Within GGA-PBE, SnSiC2 in P63mc, no. 186 (ε_[0001] = -1.5%, uniaxial) is found to have an E_strained − E_unstrained of 3.639 meV per atom and a σ (uniaxial, tension positive) of -5.861 GPa.